With r2SCAN, we obtain for tetragonal Bi1 N1 Sr4 Te1 in I4mm, No. 107 (temperature: 600, carriers: holes, doping: 19) a mobility of holes at 600 K by AMSET along the second-best axis of 13 cm²/(V s), a share of polar phonons in the pure crystal's scattering of holes at 600 K of 97 %, a rate at which polar phonons scatter holes in the pure crystal at 600 K of 242.1 per ps, a mobility with 10¹⁹ holes per cm³ at 600 K by AMSET of 10 cm²/(V s), a conductivity with 10¹⁹ holes per cm³ at 600 K by AMSET of 16 S/cm and a peak power factor with holes at 600 K by AMSET along the best axis of 3.97 μW/(cm K²).